amorphous InGaZnO4 with a low mass density of 5.24 g cm⁻³, O atom (bonded to 1 Ga and 2 Zn; 3.13 Å from the defect) at an O vacancy (charge 0; the missing O was bonded to 1 In, 1 Ga and 1 Zn; nearest metals In at 1.4 Å, Ga at 1.4 Å, Zn at 2.6 Å, Zn at 3.4 Å and Zn at 3.5 Å) | LAK on r2SCAN geometries (remark: such values missed their lab check; a learned potential made the glass) | ¹⁷O QCC (C_Q): 4.35 MHz